{"compound": "bare w-ZnO(101̄0)", "system": "ordered monolayer of the carboxylic acid C12H22O2 (R-COOH → RCOO* + H*, R = undec-10-enyl, H* on a surface anion), packing density 2.98 molecules/nm², 1 per supercell", "method": "rev-vdW-DF2", "remark": "this kind of calculation missed its lab check", "monolayer height, measured from the uncoated surface's highest atom to the molecules' highest atom with H omitted [Å]": 9.5}
{"compound": "bare rutile TiO2(110)", "system": "ordered monolayer of the phosphonic acid C6H6F9O3P (R-PO(OH)2 → RPO3H* + H*, R = 1H,1H,2H,2H-perfluorohexyl, H* on a surface anion), 2.61 molecules per nm², 1 per cell", "method": "rev-vdW-DF2", "remark": "this kind of calculation missed its lab check; sensitive to the slab's thickness", "monolayer height, measured from the uncoated surface's highest atom to the molecules' highest atom with H omitted [Å]": 7.1}
{"compound": "bare Rh(111)", "system": "ordered monolayer of C6H6O (R-OH → RO* + ½ H2, R = phenyl), 4.02 molecules per nm², 2 per cell", "method": "rev-vdW-DF2", "remark": "this kind of calculation missed its lab check; a ring has leant over, and binds through its carbons", "monolayer height, measured from the uncoated surface's highest atom to the molecules' highest atom with H omitted [Å]": 3.9}
{"compound": "clean tantalum (110) surface", "system": "ordered monolayer of the phosphonic acid C11H26NO3P (R-PO(OH)2 → RPO3H* + ½ H2, R = 11-aminoundecyl), packing density 5.21 molecules/nm², 2 per supercell", "method": "rev-vdW-DF2", "remark": "this kind of calculation missed its lab check", "monolayer height, measured from the uncoated surface's highest atom to the molecules' highest atom with H omitted [Å]": 16.9}
{"compound": "Si(111), with one OH on each top Si atom", "system": "ordered monolayer of the silanetriol C8H20O3Si (O-H* + R-Si(OH)3 → O-Si(OH)2R* + H2O, R = octyl), packing density 3.91 molecules/nm², 2 per supercell", "method": "rev-vdW-DF2", "remark": "this kind of calculation missed its lab check; the silanes aren't cross-linked", "monolayer height, measured from the uncoated surface's highest atom to the molecules' highest atom with H omitted [Å]": 9.4}
{"compound": "bare β-Mo₂N-type tetragonal W₂N(001)", "system": "ordered monolayer of the carboxylic acid C5H10O2 (R-COOH → RCOO* + ½ H2, R = butyl), packing density 3.64 molecules/nm², 2 per supercell", "method": "rev-vdW-DF2", "remark": "this kind of calculation missed its lab check", "monolayer height, measured from the uncoated surface's highest atom to the molecules' highest atom with H omitted [Å]": 5.4}
{"compound": "bare monoclinic ZrO2(001)", "system": "ordered monolayer of the sulfonic acid C6H6O3S (R-SO3H → RSO3* + H*, R = phenyl, H* on a surface anion), 3.73 molecules per nm², 1 per cell", "method": "rev-vdW-DF2", "remark": "this kind of calculation missed its lab check; includes a rearrangement of the surface", "monolayer height, measured from the uncoated surface's highest atom to the molecules' highest atom with H omitted [Å]": 5.4}
{"compound": "bare RuO2(110)", "system": "ordered monolayer of the carboxylic acid C9H18O2 (R-COOH → RCOO* + H*, R = octyl, H* on a surface anion), 2.55 molecules per nm², 1 per cell", "method": "rev-vdW-DF2", "remark": "this kind of calculation missed its lab check; r2SCAN+rVV10's magnetism here may be an artefact; without spin, though the layer may be magnetic", "monolayer height, measured from the uncoated surface's highest atom to the molecules' highest atom with H omitted [Å]": 6.8}
{"compound": "bare Cu2O(111)", "system": "ordered monolayer of the carboxylic acid C8H8O2 (R-COOH → RCOO* + H*, R = benzyl, H* on a surface anion), 4.84 molecules per nm², 3 per cell", "method": "rev-vdW-DF2", "remark": "this kind of calculation missed its lab check; a non-stoichiometric surface may be more stable; not every molecule is bonded to the surface; protons moved, so the layer isn't quite the equation's product; includes a rearrangement of the surface", "monolayer height, measured from the uncoated surface's highest atom to the molecules' highest atom with H omitted [Å]": 7.1}
{"compound": "bare Ir(111)", "system": "ordered monolayer of the amine C18H39N (R-NH2 → RNH2*, R = octadecyl), 4.49 molecules per nm², 2 per cell", "method": "rev-vdW-DF2", "remark": "this kind of calculation missed its lab check", "monolayer height, measured from the uncoated surface's highest atom to the molecules' highest atom with H omitted [Å]": 20.3}
{"compound": "clean palladium (111) surface", "system": "ordered monolayer of the carboxylic acid C19H38O2 (R-COOH → RCOO* + ½ H2, R = octadecyl), packing density 3.81 molecules/nm², 1 per supercell", "method": "rev-vdW-DF2", "remark": "this kind of calculation missed its lab check; r2SCAN+rVV10's magnetism here may be an artefact", "monolayer height, measured from the uncoated surface's highest atom to the molecules' highest atom with H omitted [Å]": 18.2}
{"compound": "clean copper (100) surface", "system": "ordered monolayer of the phosphonic acid C11H23O3P (R-PO(OH)2 → RPO3H* + ½ H2, R = undec-10-enyl), packing density 4.51 molecules/nm², 2 per supercell", "method": "rev-vdW-DF2", "remark": "this kind of calculation missed its lab check", "monolayer height, measured from the uncoated surface's highest atom to the molecules' highest atom with H omitted [Å]": 14.0}
{"compound": "clean aluminum (111) surface", "system": "ordered monolayer of the phosphonic acid C6H7O3P (R-PO(OH)2 → RPO3* + H2, R = phenyl), packing density 4.84 molecules/nm², 2 per supercell", "method": "rev-vdW-DF2", "remark": "this kind of calculation missed its lab check; the molecules pull a cation off the surface, and may etch it", "monolayer height, measured from the uncoated surface's highest atom to the molecules' highest atom with H omitted [Å]": 8.1}
{"compound": "bare (100)-oriented MgO surface", "system": "ordered monolayer of the thiol C10H5F17S (R-SH → RS* + H*, R = 1H,1H,2H,2H-perfluorodecyl, H* on a surface anion), packing density 3.79 molecules/nm², 2 per supercell", "method": "rev-vdW-DF2", "remark": "this kind of calculation missed its lab check; protons moved, so the layer isn't quite the equation's product", "monolayer height, measured from the uncoated surface's highest atom to the molecules' highest atom with H omitted [Å]": 15.1}
{"compound": "bare AlN(10-10)", "system": "ordered monolayer of the sulfonic acid C18H38O3S (R-SO3H → RSO3* + H*, R = octadecyl, H* on a surface anion), 3.24 molecules per nm², 1 per cell", "method": "rev-vdW-DF2", "remark": "this kind of calculation missed its lab check", "monolayer height, measured from the uncoated surface's highest atom to the molecules' highest atom with H omitted [Å]": 17.2}